When an iron-for-hafnium substitution (Fe(Hf)) in ordered Hf0.5Zr0.5O2 (space group No. 7) (N↑ − N↓ equivalent to 4 μB at q = +2 and 5 μB at q = +1, higher-lying local minimum at q = +1) is calculated with DD-r2SCAN (remark: the same atoms are lower as another defect; a lower electronic state was found; such values missed their lab check), the effective phonon energy at charge +2, +2/+1 configuration coordinate is 36 meV, the relaxation energy in charge state +1, from the equilibrium geometry of charge state +2 is 1.47 eV, the electron–phonon coupling strength (Huang–Rhys factor) in charge state +1, from the geometry of charge state +2 is 36 and the effective phonon energy at charge +1, +2/+1 configuration coordinate is 36 meV. We ran DFT-HSE06 on a carbon-for-lanthanum substitution (C(La)) in hexagonal lanthanum oxide (total spin moment of 1 μB in the +2 charge state and 0 μB in the +1 charge state) (remark: the same atoms are lower as another defect; such values missed their lab check) and found that its effective phonon energy at charge +2, +2/+1 configuration coordinate is 22 meV, its relaxation energy in charge state +1, from the equilibrium geometry of charge state +2 is 1.52 eV, its electron–phonon coupling strength (Huang–Rhys factor) in charge state +1, from the geometry of charge state +2 is 54, its effective phonon energy at charge +1, +2/+1 configuration coordinate is 25 meV and its emission linewidth at 0 K for electron capture by the +2 charge state is 0.56 eV. When a pair made of a nitrogen-for-oxygen substitution and an oxygen vacancy (N(O)–V(O)) in α-alumina (N↑ − N↓ equivalent to 0 μB at q = +3 and 1 μB at q = +2, higher-lying local minimum at q = +3) is calculated with DFT-r2SCAN (remark: one vibration describes it poorly; one charge would lose its carrier to a band; such values missed their lab check), the effective phonon energy at charge +3, +3/+2 configuration coordinate is 56 meV, the electron–phonon coupling strength (Huang–Rhys factor) in charge state +2, from the geometry of charge state +3 is 88 and the effective phonon energy at charge +2, +3/+2 configuration coordinate is 48 meV. When a pair made of a fluorine-for-oxygen substitution and a lithium-for-zinc substitution (F(O)–Li(Zn)) in InGaZnO4 (IGZO) (space group No. 10) (cation-ordered model, O sublattice site surrounded by 3 In + 1 Zn at 2.12 Å on average, spin moment 1 μB at charge +1 and 0 μB at charge 0, higher-energy local minimum at charge +1) is calculated with DD-r2SCAN (remark: such values missed their lab check), the effective phonon energy at charge +1, +1/0 configuration coordinate is 30 meV, the relaxation energy in charge state 0, from the equilibrium geometry of charge state +1 is 1.35 eV, the electron–phonon coupling strength (Huang–Rhys factor) in charge state 0, from the geometry of charge state +1 is 36, the effective phonon energy at charge 0, +1/0 configuration coordinate is 34 meV and the emission linewidth at 0 K for electron capture by the +1 charge state is 0.55 eV. When an yttrium vacancy (V(Y)) in cubic yttrium oxide (at the Y site with 6 O neighbors (average distance 2.28 Å), spin moment 3 μB in the +2 charge state and 2 μB in the +1 charge state) is calculated with DFT-r2SCAN (remark: the spin is unsure; one charge would lose its carrier to a band; such values missed their lab check), the effective phonon energy at charge +2, +2/+1 configuration coordinate is 25 meV, the relaxation energy in charge state +1, from the equilibrium geometry of charge state +2 is 0.71 eV, the electron–phonon coupling strength (Huang–Rhys factor) in charge state +1, from the geometry of charge state +2 is 18, the effective phonon energy at charge +1, +2/+1 configuration coordinate is 30 meV and the emission linewidth at 0 K for electron capture by the +2 charge state is 0.45 eV. When N on O's site in rutile GeO2 (space group P42/mnm) (net spin 0 μB at charge +3 and 1 μB at charge +2) is calculated with DFT-r2SCAN (remark: it has rearranged away from the named sites; one charge is never the lowest (negative U); the same atoms are lower as another defect; one vibration describes it poorly; one charge would lose its carrier to a band; such values missed their lab check), the effective phonon energy at charge +3, +3/+2 configuration coordinate is 46 meV and the effective phonon energy at charge +2, +3/+2 configuration coordinate is 41 meV. We ran DD-r2SCAN on a lanthanum-for-zirconium substitution (La(Zr)) in monoclinic zirconia (space group No. 14) (total spin moment of 2 μB in the +1 charge state and 1 μB in the 0 charge state) (remark: the same atoms are lower as another defect; such values missed their lab check) and found that its effective phonon energy at charge +1, +1/0 configuration coordinate is 37 meV, its relaxation energy in charge state 0, from the equilibrium geometry of charge state +1 is 1.48 eV, its electron–phonon coupling strength (Huang–Rhys factor) in charge state 0, from the geometry of charge state +1 is 35, its effective phonon energy at charge 0, +1/0 configuration coordinate is 38 meV and its emission linewidth at 0 K for electron capture by the +1 charge state is 0.67 eV. When interstitial F in bixbyite In2O3 (space group Ia-3) (net spin 1 μB at charge 0 and 0 μB at charge -1) is calculated with DFT-HSE06 (remark: one vibration describes it poorly; such values missed their lab check), the effective phonon energy at charge 0, 0/-1 configuration coordinate is 20 meV, the electron–phonon coupling strength (Huang–Rhys factor) in charge state -1, from the geometry of charge state 0 is 59 and the effective phonon energy at charge -1, 0/-1 configuration coordinate is 27 meV. When an aluminum-for-titanium substitution (Al(Ti)) in tetragonal strontium titanate (space group No. 140) (total spin moment of 1 μB in the 0 charge state and 0 μB in the -1 charge state) is calculated with DD-r2SCAN (remark: one charge is never the lowest (negative U); depends on the cell's size; may include a distortion of the host itself; such values missed their lab check), the effective phonon energy at charge 0, 0/-1 configuration coordinate is 28 meV, the relaxation energy in charge state -1, from the equilibrium geometry of charge state 0 is 1.24 eV, the electron–phonon coupling strength (Huang–Rhys factor) in charge state -1, from the geometry of charge state 0 is 34, the effective phonon energy at charge -1, 0/-1 configuration coordinate is 30 meV and the emission linewidth at 0 K for electron capture by the 0 charge state is 0.55 eV. We ran DFT-HSE06 on a copper-for-titanium substitution (Cu(Ti)) in rutile (titanium dioxide) (total spin moment of 4 μB in the +1 charge state and 3 μB in the 0 charge state) (remark: the same atoms are lower as another defect; depends on the cell's size; such values missed their lab check) and found that its effective phonon energy at charge +1, +1/0 configuration coordinate is 27 meV, its relaxation energy in charge state 0, from the equilibrium geometry of charge state +1 is 1.18 eV, its electron–phonon coupling strength (Huang–Rhys factor) in charge state 0, from the geometry of charge state +1 is 33, its effective phonon energy at charge 0, +1/0 configuration coordinate is 30 meV and its emission linewidth at 0 K for electron capture by the +1 charge state is 0.48 eV. When a zinc-for-silicon substitution (Zn(Si)) in zinc-blende Si0.5Ge0.5 (ordered alloy, total magnetic moment 1 μB for q = -1 and 0 μB for q = -2) is calculated with DD-r2SCAN (remark: such values missed their lab check), the effective phonon energy at charge -1, -1/-2 configuration coordinate is 15 meV, the relaxation energy in charge state -2, from the equilibrium geometry of charge state -1 is 0.12 eV, the electron–phonon coupling strength (Huang–Rhys factor) in charge state -2, from the geometry of charge state -1 is 5.5, the effective phonon energy at charge -2, -1/-2 configuration coordinate is 22 meV and the emission linewidth at 0 K for electron capture by the -1 charge state is 0.14 eV. When Ti on Si's site next to interstitial H in β-Si3N4 (space group P63/m) (net spin 1 μB at charge 0 and 0 μB at charge -1, in a metastable form at charge 0) is calculated with DFT-r2SCAN (remark: a lower electronic state was found; one vibration describes it poorly; such values missed their lab check), the effective phonon energy at charge 0, 0/-1 configuration coordinate is 153 meV, the electron–phonon coupling strength (Huang–Rhys factor) in charge state -1, from the geometry of charge state 0 is 48 and the effective phonon energy at charge -1, 0/-1 configuration coordinate is 83 meV. When a pair made of a substitutional aluminum dopant and a substitutional tin dopant (Al(Si)–Sn(Si)) in diamond cubic silicon (total spin moment of 1 μB in the 0 charge state and 0 μB in the -1 charge state) is calculated with DD-r2SCAN (remark: the pair isn't bound at some charges; such values missed their lab check), the effective phonon energy at charge 0, 0/-1 configuration coordinate is 23 meV, the relaxation energy in charge state -1, from the equilibrium geometry of charge state 0 is 0.13 eV, the electron–phonon coupling strength (Huang–Rhys factor) in charge state -1, from the geometry of charge state 0 is 4.6, the effective phonon energy at charge -1, 0/-1 configuration coordinate is 28 meV and the emission linewidth at 0 K for electron capture by the 0 charge state is 0.15 eV. We ran DFT-HSE06 on Li on Ga's site next to S on N's site in wurtzite GaN (space group P63mc) (net spin 2 μB at charge +1 and 1 μB at charge 0) (remark: such values missed their lab check) and found that its effective phonon energy at charge +1, +1/0 configuration coordinate is 33 meV, its relaxation energy in charge state 0, from the equilibrium geometry of charge state +1 is 0.71 eV, its electron–phonon coupling strength (Huang–Rhys factor) in charge state 0, from the geometry of charge state +1 is 16, its effective phonon energy at charge 0, +1/0 configuration coordinate is 39 meV and its emission linewidth at 0 K for electron capture by the +1 charge state is 0.43 eV. When an aluminum-for-silicon substitution (Al(Si)) in zircon-type ZrSiO4 (total spin moment of 1 μB in the 0 charge state and 0 μB in the -1 charge state) is calculated with DFT-r2SCAN (remark: the same atoms are lower as another defect; such values missed their lab check), the effective phonon energy at charge 0, 0/-1 configuration coordinate is 31 meV, the relaxation energy in charge state -1, from the equilibrium geometry of charge state 0 is 0.40 eV, the electron–phonon coupling strength (Huang–Rhys factor) in charge state -1, from the geometry of charge state 0 is 5.5, the effective phonon energy at charge -1, 0/-1 configuration coordinate is 42 meV and the emission linewidth at 0 K for electron capture by the 0 charge state is 0.43 eV. When a vacancy of La in rhombohedral LaAlO3 (space group R-3c) (net spin 1 μB at charge -2 and 0 μB at charge -3) is calculated with DD-r2SCAN (remark: such values missed their lab check), the effective phonon energy at charge -2, -2/-3 configuration coordinate is 23 meV, the relaxation energy in charge state -3, from the equilibrium geometry of charge state -2 is 1.41 eV, the electron–phonon coupling strength (Huang–Rhys factor) in charge state -3, from the geometry of charge state -2 is 48, the effective phonon energy at charge -3, -2/-3 configuration coordinate is 25 meV and the emission linewidth at 0 K for electron capture by the -2 charge state is 0.53 eV. We ran DD-r2SCAN on In on Hf's site next to Lu on Hf's site in monoclinic HfO2 (space group P21/c) (net spin 0 μB at charge 0 and 1 μB at charge -1) (remark: one charge is never the lowest (negative U); one vibration describes it poorly; such values missed their lab check) and found that its effective phonon energy at charge 0, 0/-1 configuration coordinate is 76 meV, its electron–phonon coupling strength (Huang–Rhys factor) in charge state -1, from the geometry of charge state 0 is 140 and its effective phonon energy at charge -1, 0/-1 configuration coordinate is 30 meV. When a pair made of hydrogen at an interstitial site and the oxygen self-interstitial (H(i)–O(i)) in monoclinic gallium oxide (total spin moment of 1 μB in the +2 charge state and 0 μB in the +1 charge state) is calculated with DFT-HSE06 (remark: the pair isn't bound at some charges; such values missed their lab check), the effective phonon energy at charge +2, +2/+1 configuration coordinate is 29 meV, the relaxation energy in charge state +1, from the equilibrium geometry of charge state +2 is 1.78 eV, the electron–phonon coupling strength (Huang–Rhys factor) in charge state +1, from the geometry of charge state +2 is 41, the effective phonon energy at charge +1, +2/+1 configuration coordinate is 39 meV and the emission linewidth at 0 K for electron capture by the +2 charge state is 0.62 eV. When a magnesium-for-aluminum substitution (Mg(Al)) in wurtzite aluminum nitride (total spin moment of 1 μB in the 0 charge state and 0 μB in the -1 charge state) is calculated with DFT-r2SCAN (remark: such values missed their lab check), the effective phonon energy at charge 0, 0/-1 configuration coordinate is 45 meV, the relaxation energy in charge state -1, from the equilibrium geometry of charge state 0 is 0.51 eV, the electron–phonon coupling strength (Huang–Rhys factor) in charge state -1, from the geometry of charge state 0 is 6.5, the effective phonon energy at charge -1, 0/-1 configuration coordinate is 65 meV and the emission linewidth at 0 K for electron capture by the 0 charge state is 0.52 eV.